Compound; Space group; System; Functional; Remark; Result
tetragonal V2Tl; I4/mmm; constrained to the Nb2Tl lattice; DFT (LDA); -; "density of states within about 0.2 eV of the Fermi level 1.036 states/eV per atom; mean Fermi velocity 2.622 10⁵ m/s"
Ti7Ge; Pm-3; on the lattice of V7Ge; DFT-HSE06; -; density of states within about 0.2 eV of the Fermi level 0.928 states/eV per atom
tetragonal BaMn2BiAs; I4mm; -; DFT-r2SCAN; "not the ground state; doubtful: it relaxed to a cell whose proportions differ from the given one's by over 8%"; "density of states within about 0.2 eV of the Fermi level 0.488 states/eV per atom; spin polarisation near the Fermi level -27.69 %; shear modulus (Hill average) 19.35 GPa; Young's modulus (Hill average) 49.78 GPa; elastic constant C11 73.15 GPa; elastic constant C12 16.87 GPa"
hexagonal Pb2CGe; P6_3mc; -; DFT-HSE06; -; density of states within about 0.2 eV of the Fermi level 0.251 states/eV per atom
ZrNb3C4; I4/mmm; -; DFT (LDA); -; density of states within about 0.2 eV of the Fermi level 0.345 states/eV per atom
CsNiH; Cmcm; on the lattice of FrNiH; r²SCAN+rVV10; -; density of states within about 0.2 eV of the Fermi level 0.352 states/eV per atom
trigonal HfRePtSe6; P3m1; -; r²SCAN+rVV10; -; "density of states within about 0.2 eV of the Fermi level 0.212 states/eV per atom; spin polarisation near the Fermi level -9.23 %; largest spin moment on one atom 2.093 μB"
monoclinic TiMoReS6; Cm; under 3 GPa pressure; DFT (LDA); -; density of states within about 0.2 eV of the Fermi level 0.200 states/eV per atom
orthorhombic PtPdGeSi; Pmn2_1; -; WC; -; density of states within about 0.2 eV of the Fermi level 0.266 states/eV per atom
cubic MgPtNiAl; F-43m; -; LAK; -; "density of states within about 0.2 eV of the Fermi level 0.511 states/eV per atom; mean Fermi velocity 6.296 10⁵ m/s"
monoclinic Zr4CN2O; P2/m; constrained to the Ti4CN2O lattice; HSE12s; -; density of states within about 0.2 eV of the Fermi level 0.218 states/eV per atom
MnP-type palladium monosilicide; Pnma; -; DFT-r2SCAN; -; density of states within about 0.2 eV of the Fermi level 0.265 states/eV per atom